DFT results

crystal & space group & case & method & result \\
\hline
Ti4Cr & I4/m & +3% biaxial strain in the (001) plane & DFT-r2SCAN & density of states within about 0.2 eV of the Fermi energy 1.282 states/eV per atom; E$_{strained}$ − E$_{unstrained}$ 17.97 meV atom⁻¹; mean in-plane stress (negative in compression) 5.725 GPa \\
AlNaS$_{2}$ & R$\bar{3}$m & - & HSE06+BSE & binding energy of the lowest Q = 0 exciton 0.432 eV; n(589 nm) with excitonic effects 2.462 \\
AgInAs$_{2}$ & P2/m & - & r²SCAN+SOC & V/N 22.7 Å³ per atom \\
Ga$_{2}$Sc$_{2}$InYN$_{6}$ & Cm & - & BEEF-vdW & calculated direct band gap 1.714 eV \\